Calculated properties

formula & symmetry & case & theory & remark & result \\
\hline
near-interface Ge dangling-bond defect backed by one Ge and two Si at SiO$_2$ on relaxed Si$_{0.5}$Ge$_{0.5}$(001) & - & 0.5 Å into the Si0.5Ge0.5 from interface 2, total charge 0, reaction: Ge• + HCl → Ge-Cl + H & r²SCAN & one path at one site in one model; the released atom ends up bonded, not free; not checked against measurements & reaction energy (negative = exothermic) -0.69 eV \\
hydroxylated ($\bar{1}$11) surface of monoclinic HfO$_2$ (2.3 terminal OH/nm², 2.3 bridging OH/nm², 2.3 H$_2$O/nm²) & - & surface Hf atom (bonded to 6 O and H; 2.0 Å below the adsorbate-free surface's top heavy atom) beside the adsorbed product of the step O-H* + SiH3(NiPr2) → O-SiH3* + HNiPr2, coverage 0.76 per nm² & PBEsol ΔSCF on r²SCAN+rVV10 geometries & its lab check passed, but had no case like this; the product may have lower forms; less sure for a transition metal in a compound & Hf 4f7/2 BE shift from the substrate signal 0.23 eV \\
MoSi$_2$ & I4/mmm, No. 139 & S at an interstitial site, most stable site, S next to 3 Si and 3 Mo, host Si displaced off the lattice sites, S taken from H2S with release of H2 & PBEsol on rescaled r²SCAN geometries & not checked against measurements & dissolution energy neglecting zero-point vibrations 6.26 eV; solution energy E$_{sol}$ with r²SCAN ZPE 6.20 eV \\
Si-terminated PtSi(011) with subsurface interstitial O & - & axes b < a < c, the most weakly bound atom of an adsorbed layer of 5.1 O atoms/nm² (4 per cell), with the others left on the surface, most stable site 2.37 to 4.73 Å deep & rev-vdW-DF2 & this method missed its lab check on pure metals; the layer reconstructs the surface, and other reconstructions may be lower; a host atom moved far off its site & energy referenced to oxygen adsorbed on the surface 2.73 eV \\
cubic BAs & F-43m & interstitial Ar & r²SCAN with HSE06 band edges & the carriers may be the host's own; a lower state may be missing & highest stable charge state 1 e; lowest value of q among the stable charge states 0.00 e \\
SiO$_2$ (amorphous, surface OH: 4.1 nm⁻²) & - & band of the Si-O stretch of OH bonded to Si (mixed with the bend of OH bonded to Si; motion of the slab's own bonds; the higher in wavenumber of 2 such; one mode per cell) at the reacting site before the step O-SiHCl2* + H2O → O-SiHCl(OH)* + HCl (earlier: SiHCl3 binds at O-H and loses Cl as HCl), 1.5 nm² cell & rev-vdW-DF2 & such values missed their lab check in r2SCAN+rVV10; one small patch, and a learned potential made the glass & harmonic wavenumber 1042 cm⁻¹ \\
α-Al$_2$O$_3$ & - & Zr substituting for Al complexed with N substituting for O, charge -1, spin 1/2, about C1 symmetry, nucleus: Al with 6 O at 1.84 to 2.00 Å, 3.47 Å from the atom with the most spin & r²SCAN on HSE06 geometries & - & quadrupole coupling constant C$_Q$(²⁷Al) -6.60 MHz; Voronoi spin population of the atom 0.005 electrons \\
substitutional fluorine impurity (F_O) in amorphous InGaZnO$_4$ & - & at an O site originally bonded to Ga at 1.86 Å, Zn at 1.97 Å, In at 2.21 Å & HISS & a learned potential made the glass; not checked against measurements; one site in one model; one of its charges may have a lower form; includes a lasting rearrangement of the glass & transition level ε(-/+) measured down from the CBM -0.79 eV \\
Si(100)-(2×1), with one NH2 and one H on each dimer, and every NH2 on the same side of the row & - & band of the symmetric N-H stretch of NH2 bonded to Hf and Si (one mode per cell) at the reacting site after the step N-H* + Hf(NEtMe)4 → N-Hf(NEtMe)3* + HNEtMe, 1.2 nm² cell & GGA-PBEsol & not checked against measurements; the product may have lower forms & infrared intensity per cell for polarization perpendicular to the surface 1.4 km/mol \\
bare NiAl(110) & - & ordered monolayer of the thiol C12H23F3S (R-SH → RS* + ½ H2, R = 12,12,12-trifluorododecyl), 4.33 molecules per nm², 1 per cell & rev-vdW-DF2 & not checked against measurements & energy change per molecule on reaction of the gas with the uncoated surface (negative if energy is released) -2.12 eV; reaction energy per unit area relative to the uncoated surface and gas-phase molecules (negative = favorable) -9.2 eV/nm²; work function Φ of the uncoated substrate 4.95 eV \\
Dy$_2$O$_3$ & Ia$\bar{3}$, No. 206 & Pd substituting for Dy, on the 8a site with 6 O neighbours at a mean 2.28 Å, with the pure elements as reservoirs & rev-vdW-DF2 with HSE06 band edges & the guest's 4f shell is frozen; not checked against measurements & defect formation energy at mid-gap 9.03 eV; equilibrium charge state for a mid-gap Fermi level 0.00 e \\
AlCl3 adsorbed on Al-terminated RuAl(100) precovered with 1.9 dmbd per nm² & - & 1.61 nm² cell, dmbd: 2,3-dimethylbutadiene & RPBE//rev-vdW-DF2 & the same calculation in rev-vdW-DF2 missed its lab check on clean surfaces & chemisorption or physisorption energy (negative if bound) -1.14 eV \\
β-phase Si$_3$N$_4$ (10$\bar{1}$0) surface with areal densities of 4.5 NH$_2$/nm² and 4.5 NH/nm² & - & band of the twist of NH2 bonded to Hf and Si (mixed with the wag of NH2 bonded to Hf and Si; one mode per cell) at the reacting site after the step N-H* + HfCl4 → N-HfCl3* + HCl, 1.3 nm² cell & rev-vdW-DF2 & such values missed their lab check in r2SCAN+rVV10; the product may have lower forms & harmonic wavenumber 1083 cm⁻¹ \\
gas-phase reaction MoH2Cp2 + Si(NH2)(OSiH3)3 → MoH2(NH2)Cp + Si(OSiH3)3(cyclo[CHCHCHCHCH]) & - & second reactant: a molecular model of an amino group on oxide; surface modeled: silicon oxynitride & ωB97X-D3(BJ) & another of the model's groups binds in the highest saddle, which may lie too low & S(TS) − S(reactants) at 298 K and 1 bar, singlet path, reactants at infinite separation -245.4 J/(mol K); ZPVE correction to ΔH‡ (singlet path, separated-reactant reference) 10.2 kJ/mol \\
Cu & Fm$\bar{3}$m, No. 225 & ordered substitutional alloy with Mg occupying 1/16 of the Cu sites, neutral Cu15Mg cell of symmetry Im-3m, in tension along [110], other stresses relaxed & r²SCAN & - & stored elastic energy at 1% elongation 0.5 meV atom⁻¹; stored elastic energy at 2.5% elongation 2.8 meV atom⁻¹; stored elastic energy at 5% elongation 9.3 meV atom⁻¹; stored elastic energy at 6.2% elongation 13.2 meV atom⁻¹; stored elastic energy at 7% elongation 15.5 meV atom⁻¹; stored elastic energy at 7.5% elongation 17.2 meV atom⁻¹ \\
amorphous In-Zn oxide (In:Zn = 5:1) & - & In atom (bonded to 6 O; 3.97 Å from the defect) at an O vacancy holding one H (charge +1; as H on metal; the missing O was bonded to 3 In and 1 Zn; nearest metals In at 2.1 Å, In at 2.2 Å, In at 2.6 Å, Zn at 3.3 Å and In at 3.4 Å) & r²SCAN & not checked against measurements; a learned potential made the glass; without the cell's charged background, about 0.2 eV higher per unit of positive charge; with the core hole its sign may differ & ΔE$_B$(In 1s, initial state) with respect to the pristine-film In average 0.51 eV; In 1s binding energy shift in the initial-state approximation, relative to the same atom without the defect 0.02 eV \\
reaction Ir(cod)(Cp)* + H* → Ir(cod)* + CpH* on Ir(100) & - & cod: 1,5-cyclooctadiene & RPBE//rev-vdW-DF2 & the path may rise further; only an estimate, as no saddle converged & E$_{act}$ vs. separately adsorbed reactants 0.36 eV \\
SiGe:Mg (F-43m, [Mg] = 1.5×10²¹ cm⁻³, 6.25% of the Si sublattice) & - & ordered alloy, periodic array of neutral dopants, at the undoped r2SCAN lattice & r²SCAN & not checked against measurements & mean linear eigenstrain of the cell 0.493 %; dopant-induced linear strain normalized to dopant density 3.37 Å3; calculated bandgap shift caused solely by the dopants' lattice strain 0.023 eV \\
the transition state of the gas-phase ligand exchange BH(CH3)2 + SiH4 → BH2CH3 + SiH3CH3 & - & singlet path & ωB97X-D3(BJ) & - & d(B–C) of the breaking bond 1.82 Å; order of the breaking boron-carbon bond from Mayer analysis 0.60; d(Si–H) of the breaking bond 1.78 Å; order of the breaking silicon-hydrogen bond from Mayer analysis 0.33; length of the forming B–H bond 1.24 Å; BO_Mayer(B–H) of the forming bond 0.60 \\
Ru(0001), with a quarter layer of O in hcp hollows (2×2) & - & band of the skeletal bend at N bonded to two C and two Ru (mixed with the symmetric Ru-N stretch of N bonded to two C and two Ru; the higher in wavenumber of 2 such; one mode per cell) at the reacting site after the step Hf(NMe2)4 → Hf(NMe2)3* + NMe2*, 1.0 nm² cell & rev-vdW-DF2 & not checked against measurements; the product may have lower forms & infrared intensity per cell for polarization perpendicular to the surface 0.2 km/mol \\
amorphous GaZnO_x (Ga/Zn = 1/5) & - & Zn atom (bonded to 4 O; 3.41 Å from the defect) at interstitial H (charge +1; as a hydroxyl; nearest metals Zn at 2.5 Å, Ga at 2.5 Å, Zn at 2.5 Å, Zn at 2.6 Å and Zn at 2.7 Å) & r²SCAN & such values missed their lab check; a learned potential made the glass & ⁶⁷Zn NQCC (C_Q) 49.4 MHz; EFG tensor asymmetry 0.43 \\
the aqueous reaction NH2OH + SiH3(GeH3) → SiH3(ONH2) + GeH4 & - & undissociated molecules at 1 mol/L in pure water, no explicit solvent & PBE0-D3(BJ)/SMD//B3LYP-D4 & checked against only a few measurements & reaction Gibbs energy Δ$_r$G at 25 °C -40.9 kJ/mol \\
GaAs & - & As vacancy complexed with N substituting for As, charge +3, Cs symmetry, local vibrational mode: the highest of 3, mainly a stretch of Ga-N & HSE06 at r²SCAN's lattice & - & ω$_{harm}$ (64-site cell, 1 k-point) 550 cm⁻¹ \\
solid Re(C5HMe4)O3 (C5HMe4 has SMILES Cc1c(C)c(C)[cH-]c1C) & - & molecular crystal, space group P21/c & rev-vdW-DF2 & - & volumetric mass density 2.512 g/cm^3; lattice parameter along the unique axis 6.004 Å; wavenumber of the lowest-lying optical phonon at the Brillouin zone center 19 cm⁻¹ \\
hydroxylated wurtzite ZnO(0001), with 5.6 bridging OH per nm² & - & surface Zn atom (bonded to 4 O; 1.3 Å below the adsorbate-free surface's top heavy atom; one of 4 alike) beside intact adsorbed HfCp(NMe2)3, coverage 0.92 per nm² & PBEsol ΔSCF on r²SCAN+rVV10 geometries & its lab check passed, but had no case like this; the slab has an unscreened polarization field; partly dissociated, with a bond stretched by over 18%; the slab's own field lowers the top's lines by roughly 0.2 eV against the substrate's; its calibration, in a metal, may not carry over; a bond of the surface opens; less sure, as electrons probably drifted into a level that the hole pulls down & Zn 2p3/2 BE (vs. E$_{vac}$ of the adsorbate-free surface, one-point calibration to experiment) 1024.51 eV \\
gaseous SnF(hmds) & - & name: (bis(trimethylsilyl)amido)fluorotin & binary-encounter-Bethe (BEB) theory on G0W0 levels//ωB97X-D3(BJ) & not checked against measurements & electron-impact ionisation rate coefficient for Maxwellian electrons at kT = 2 eV 8e-16 m³/s; electron-impact ionisation rate coefficient for Maxwellian electrons at kT = 3 eV 6.7e-15 m³/s; electron-impact ionisation rate coefficient for Maxwellian electrons at kT = 5 eV 4.5e-14 m³/s; electron-impact ionisation rate coefficient for Maxwellian electrons at kT = 10 eV 2.3e-13 m³/s \\
bixbyite In$_2$O$_3$ & Ia$\bar{3}$, No. 206 & native O interstitial complexed with Sn substituting for In, charge 0, spin 1/2, on the In site with 6 O at a mean 2.19 Å, about C1 symmetry, nucleus: In with 6 O at 2.11 to 2.22 Å, 2.11 Å from the atom with the most spin & HSE & this charge is never the stable one; the isotropic part lacks core polarization & isotropic part of the ¹¹⁵In hyperfine interaction -76.1 MHz; anisotropic ¹¹⁵In hyperfine interaction constant b (A∥ = a + 2b) -2.21 MHz \\
β-Ga$_2$O$_3$ & - & Mg substituting for Ga complexed with Ca substituting for Ga, in its lowest form at each charge & HSE & not checked against measurements & algebraically smallest eigenvalue of P$_{ij}$, the elastic dipole tensor, in the 0 charge state (positive if the crystal expands) 6.4 eV; P$_2$ (q = 0), elastic dipole tensor eigenvalue with P$_1$ ≤ P$_2$ ≤ P$_3$ (positive for expansion) 21.3 eV; largest principal value of the elastic dipole tensor in charge state 0 (positive for lattice expansion) 25.2 eV \\
intermediate of the gas-phase ligand exchange NiCp(NO) + AlH3 → NiH(NO) + AlH2Cp & - & singlet, with both the old and the new bonds & PBE0-D3(BJ)//ωB97X-D3(BJ) & not checked against measurements; spin-contaminated & enthalpy at 298 K with respect to the infinitely separated reactants -50.7 kJ/mol \\
sinoite (Si$_2$N$_2$O) & - & O antisite on the N site complexed with Al substituting for Si, charge +1, spin 1/2, about C1 symmetry, nucleus: Al with 2 O at 1.67 to 1.85 Å and 2 N at 1.78 to 1.90 Å, part of the defect, 1.9 Å from the atom with the most spin & r²SCAN on HSE06 geometries & - & quadrupole coupling constant C$_Q$(²⁷Al) -13.6 MHz; Voronoi spin population of the atom -0.007 electrons \\
Ag(100) slab, initially bare, with F surface coverage of 9.0 atoms per square nanometre & - & 1.33 nm² cell & r²SCAN+rVV10 & from a provisional projection & mean F-Ag ICOHP for added F bonded to 4 Ag -0.70 eV; average covalent bond order ICOBI between F and Ag for newly added F bonded to 4 Ag 0.09 \\
MoC & P$\bar{6}$m2, No. 187 & Li impurity, rich limits set by the pure elements or spontaneous vacancies, ignoring other compounds & optB86b-vdW on r²SCAN geometries & the same calculation in r2SCAN missed its lab check & equilibrium activation energy for diffusion by the Mo vacancy mechanism, relative to its most stable site (Mo-rich limit) 9.64 eV; equilibrium E$_a$ for Mo-vacancy-assisted diffusion from the ground-state site, C-rich 8.74 eV \\